chalcopyrite silver selenogallate in I4̄2d, iodine replacing selenium (I_Se), 1/16 substitution by r2SCAN -> substitution energy 1.51 eV
PtAg2Cu3 in Pmmm, Cd substituting for Ag, 1 in 12 by r2SCAN -> substitution energy -0.52 eV
Mg₂LaZnP₃ in P6₃/mmc, antimony replacing phosphorus (Sb_P) (3-fold site), 1/18 substitution by LDA (remark: doubtful: it includes the strain energy of another functional's geometry) -> substitution energy 0.96 eV
NbTi₅C₆ in P2/m, oxygen replacing carbon (O_C) (site 2 of 4), 1/24 substitution by HSE06 -> substitution energy -3.81 eV
Ba₂ZnSi₂O₇ in C2/c, chlorine replacing oxygen (Cl_O) (site 4 of 4), 1/14 substitution by HSE06 -> substitution energy 4.95 eV
In₂Al₅As₇ in Cm, zinc replacing aluminum (Zn_Al) (site 2 of 5), 1/15 substitution by PBEsol -> substitution energy 1.10 eV
Ta₃B₂ in P4/mbm, indium replacing tantalum (In_Ta) (12-fold site), 1/18 substitution by PET-OMat-S (machine-learned potential) -> substitution energy 2.12 eV
Sn₇GeO₈ in P4mm, lead replacing tin (Pb_Sn) (site 3 of 5), 1/14 substitution by LDA (remark: doubtful: it includes the strain energy of another functional's geometry) -> substitution energy 0.41 eV
infinite-layer CaCuO₂, sodium replacing copper (Na_Cu), 1/8 substitution by PBEsol -> substitution energy -0.55 eV
Li₄Ca₃Si₂N₆ in C2/m, phosphorus replacing nitrogen (P_N) (4-fold site), 1/12 substitution by SCAN (remark: doubtful: it includes the strain energy of another functional's geometry) -> substitution energy 1.84 eV
ZnIn₂ in Fm3̄m, silver replacing indium (Ag_In), 1/16 substitution by PBEsol -> substitution energy 0.14 eV
Ni2Si3 in P63/mmc, Co substituting for Ni, 1 in 12 by vdW-DF2 (remark: doubtful: it includes the strain energy of another functional's geometry) -> substitution energy -0.07 eV
NiAs-type AlAs in P63/mmc, V substituting for Al, 1 in 36 by MACE-MPA-0 (machine-learned potential) -> substitution energy -0.09 eV
Ti₂AgCu₃ in P3m1, zinc replacing silver (Zn_Ag), 1/9 substitution by PET-MAD-S 1.6 (machine-learned potential) -> substitution energy -0.40 eV
tetradymite-type Sb₂SeTe₂, molybdenum replacing antimony (Mo_Sb), 1/14 substitution by r2SCAN (remark: doubtful: it includes the strain energy of another functional's geometry) -> substitution energy 0.06 eV
LiCl in F-43m, Zn substituting for Li, 1 in 27 by HSE06 (remark: doubtful: it includes the strain energy of another functional's geometry) -> substitution energy 3.82 eV
Sc₁₀Ga₃As₃ in P6̄2m, zinc replacing gallium (Zn_Ga), 1/6 substitution by PET-MAD-S 1.6 (machine-learned potential) -> substitution energy 1.05 eV
perovskite YGaO3 in Pnma, Ge substituting for O (4-fold site), 1 in 24 by r2SCAN -> substitution energy 10.12 eV
LaGe₅ in Immm, aluminum replacing germanium (Al_Ge) (10-fold site), 1/20 substitution by HSE06 -> substitution energy -0.14 eV
ringwoodite (dimagnesium silicate), tellurium replacing magnesium (Te_Mg), 1/8 substitution by PET-OMAD-S (machine-learned potential) -> substitution energy 8.05 eV
Hg₂Zn₄S₃Se₃ in P3m1, bismuth replacing mercury (Bi_Hg) (site 2 of 2), 1/8 substitution by r2SCAN -> substitution energy 1.36 eV
BaCa₂Mg₂Sn₂ in R3̄m, lead replacing magnesium (Pb_Mg), 1/8 substitution by PET-OMAD-S (machine-learned potential) -> substitution energy 0.02 eV
In₃Ga₂P₄As in Cm, lead replacing gallium (Pb_Ga) (site 2 of 2), 1/6 substitution by PET-OMAD-S+D3(BJ) (machine-learned potential) -> substitution energy 1.71 eV
La₂PdAgSb₄ in P4̄m2, gold replacing palladium (Au_Pd), 1/4 substitution by PET-OMAD-S (machine-learned potential) -> substitution energy 0.34 eV
Y₄P₃Se in I4/mmm, hafnium replacing yttrium (Hf_Y) (next to 5 P and 1 Se), 1/16 substitution by r2SCAN-L (remark: doubtful: it includes the strain energy of another functional's geometry) -> substitution energy 1.55 eV
Nb₃Au₂ in I4/mmm, titanium replacing niobium (Ti_Nb) (next to 2 Au and 12 Nb), 1/15 substitution by HSE06 -> substitution energy 0.29 eV
In₃Ga₂As₃Sb₂ in F222, iron replacing gallium (Fe_Ga), 1/6 substitution by MACE-MPA-0 (machine-learned potential) -> substitution energy 1.52 eV
Au₉AgIn₂ in P4/mmm, nickel replacing gold (Ni_Au) (site 2 of 4), 1/18 substitution by r2SCAN -> substitution energy 0.23 eV
beta-copper tetraborate, aluminum replacing boron (Al_B) (site 2 of 2), 1/16 substitution by r2SCAN+D3(BJ)-ATM (remark: doubtful: it includes the strain energy of another functional's geometry) -> substitution energy -0.30 eV
X1-lanthanum monosilicate, yttrium replacing lanthanum (Y_La) (8-fold site), 1/8 substitution by r2SCAN -> substitution energy 0.18 eV
Pt₂CuAl in P4/mmm, indium replacing platinum (In_Pt), 1/16 substitution by PBEsol -> substitution energy 1.65 eV
cubic rubidium trifluorocadmate in Pm3̄m, gallium replacing cadmium (Ga_Cd), 1/7 substitution by WC (remark: doubtful: it includes the strain energy of another functional's geometry) -> substitution energy -0.32 eV